crystal & functional & remark & result \\
\hline
amorphous Si65N35 at 2.564 g/cm³ & r2SCAN+rVV10 & a learned potential made the glass; this method failed its lab check; its conductivities tend to be low & Allen-Feldman thermal conductivity (600 K) 1.04 W/(m K) \\
amorphous Ge29Sb18Se53 & r2SCAN+rVV10 & a learned potential made the glass; this method failed its lab check; its conductivities tend to be low & Allen-Feldman thermal conductivity (600 K) 0.165 W/(m K) \\
amorphous 32.5Al$_{2}$O$_{3}$-37.1SiO$_{2}$-30.5HfO$_{2}$ (mol%) & r2SCAN+rVV10 & a learned potential made the glass; this method failed its lab check; its conductivities tend to be low & Allen-Feldman thermal conductivity (100 K) 0.376 W/(m K); Allen-Feldman thermal conductivity (150 K) 0.555 W/(m K); Allen-Feldman thermal conductivity (200 K) 0.691 W/(m K); Allen-Feldman thermal conductivity (250 K) 0.793 W/(m K); Allen-Feldman thermal conductivity (400 K) 0.969 W/(m K); Allen-Feldman thermal conductivity (500 K) 1.03 W/(m K) \\
amorphous 61.4HfO$_{2}$-13.6Nb$_{2}$O$_{5}$-25ZrO$_{2}$ (mol%) & r2SCAN+rVV10 & a learned potential made the glass; this method failed its lab check; its conductivities tend to be low & Allen-Feldman thermal conductivity (100 K) 0.417 W/(m K); Allen-Feldman thermal conductivity (150 K) 0.586 W/(m K); Allen-Feldman thermal conductivity (200 K) 0.714 W/(m K); Allen-Feldman thermal conductivity (250 K) 0.807 W/(m K); Allen-Feldman thermal conductivity (400 K) 0.960 W/(m K); Allen-Feldman thermal conductivity (500 K) 1.01 W/(m K) \\
amorphous N55Si45 at 2.805 g/cm³ & r2SCAN+rVV10 & a learned potential made the glass; this method failed its lab check; its conductivities tend to be low & Allen-Feldman thermal conductivity (600 K) 1.76 W/(m K) \\
a-Al$_{0.8}$Ca$_{0.2}$O$_{1.298}$N$_{0.068}$ & r2SCAN+rVV10 & a learned potential made the glass; this method failed its lab check; its conductivities tend to be low & Allen-Feldman thermal conductivity (100 K) 0.538 W/(m K); Allen-Feldman thermal conductivity (150 K) 0.813 W/(m K); Allen-Feldman thermal conductivity (200 K) 1.01 W/(m K); Allen-Feldman thermal conductivity (250 K) 1.16 W/(m K); Allen-Feldman thermal conductivity (400 K) 1.40 W/(m K); Allen-Feldman thermal conductivity (500 K) 1.47 W/(m K) \\
amorphous 52.7La$_{2}$O$_{3}$-27.5HfO$_{2}$-19.8SiO$_{2}$ (mol%) & r2SCAN+rVV10 & a learned potential made the glass; this method failed its lab check; its conductivities tend to be low & Allen-Feldman thermal conductivity (100 K) 0.399 W/(m K); Allen-Feldman thermal conductivity (150 K) 0.524 W/(m K); Allen-Feldman thermal conductivity (200 K) 0.607 W/(m K); Allen-Feldman thermal conductivity (250 K) 0.661 W/(m K); Allen-Feldman thermal conductivity (400 K) 0.741 W/(m K); Allen-Feldman thermal conductivity (500 K) 0.764 W/(m K) \\
a-Si$_{0.93}$Ba$_{0.07}$O$_{0.321}$N$_{1.073}$ & r2SCAN+rVV10 & a learned potential made the glass; this method failed its lab check; its conductivities tend to be low & Allen-Feldman thermal conductivity (600 K) 1.43 W/(m K) \\
a-SiO$_{0.138}$N$_{1.241}$ & r2SCAN+rVV10 & a learned potential made the glass; this method failed its lab check; its conductivities tend to be low & Allen-Feldman thermal conductivity (600 K) 1.85 W/(m K) \\
amorphous 65.3In$_{2}$O$_{3}$-34.7ZnO (mol%) & r2SCAN+rVV10 & a learned potential made the glass; this method failed its lab check; its conductivities tend to be low & Allen-Feldman thermal conductivity (100 K) 0.468 W/(m K); Allen-Feldman thermal conductivity (150 K) 0.615 W/(m K); Allen-Feldman thermal conductivity (200 K) 0.716 W/(m K); Allen-Feldman thermal conductivity (250 K) 0.784 W/(m K); Allen-Feldman thermal conductivity (400 K) 0.883 W/(m K); Allen-Feldman thermal conductivity (500 K) 0.912 W/(m K) \\
a-Ge$_{34}$Ga$_{24}$Se$_{42}$ & r2SCAN+rVV10 & a learned potential made the glass; this method failed its lab check; its conductivities tend to be low & Allen-Feldman thermal conductivity (100 K) 0.219 W/(m K); Allen-Feldman thermal conductivity (150 K) 0.241 W/(m K); Allen-Feldman thermal conductivity (200 K) 0.250 W/(m K); Allen-Feldman thermal conductivity (250 K) 0.255 W/(m K); Allen-Feldman thermal conductivity (400 K) 0.261 W/(m K); Allen-Feldman thermal conductivity (500 K) 0.262 W/(m K) \\
amorphous 77.6SiO$_{2}$–22.4Na$_{2}$O (mol%) & r2SCAN+rVV10 & a learned potential made the glass; this method failed its lab check; its conductivities tend to be low & Allen-Feldman thermal conductivity (600 K) 0.962 W/(m K) \\